Calculated properties

Compound  System  Theory  Remark  BE(Al 2p3/2) relative to E_vac of the surface prior to adsorption (single-line experimental calibration) [eV]
Al2O3(0001) (α phase, clean surface)  surface Al atom (bonded to 3 O, and to I of the adsorbate; 0.4 Å above the adsorbate-free surface's top heavy atom; one of 3 alike) beside intact adsorbed TiI4, surface coverage 0.73 nm⁻²  HSE06 ΔSCF on r2SCAN+rVV10 geometries  its lab check passed, but had no case like this; partly dissociated, with a bond stretched by over 18%; its calibration, in a metal, may not carry over; at best metastable, as a reacted form is lower  78.71